DFT results

Crystal	Symmetry	Functional	Electronic density of states near the Fermi level (within about 0.2 eV) [states/eV per atom]
ZrTiNbN3	Imm2	AM05	0.387